formula	system	theory	remark	result
bare NiO(100)	reaction Ni* + 2 CH3COOH(g) → Ni vacancy holding 2 H + Ni(CH3COO)2(g) at a top Ni atom (originally bonded to 5 O), 1.38 nm² cell	HSE06-D3(BJ)//r2SCAN+rVV10	r2SCAN+rVV10 missed its lab check on which materials etch; a structure isn't fully relaxed; another spin state is close in energy	overall reaction energy per atom removed 1.13 eV
gas-phase dissociation Nb(NtBu)(NEt2)3⁻ → Nb(NEt2)3 + NtBu⁻	-	ωB97M-V//ωB97X-D3(BJ)	not checked against measurements	dissociation energy (T = 0 K) 5.40 eV
Hf(NH)I(ads) → HfNI(ads) + H(ads) on HfN(100) with mixed Hf/N termination	-	optB88-vdW//rev-vdW-DF2	this method puts whole depositions too far uphill; the program warned about an electronic state	reaction energy E_rxn, non-interacting separate adsorbates 0.32 eV
single N-for-Rh substitution in the uppermost atomic plane of Rh(100)	optimized geometry has N off its nominal site	rev-vdW-DF2	this method missed its lab check on pure metals	ΔE for host + NH3(g) → host with N in place of one Rh + 3/2 H2(g) + Rh(s) 0.93 eV; energy of segregation from the corresponding site 3.7 Å deep to this site (negative if favorable) -2.66 eV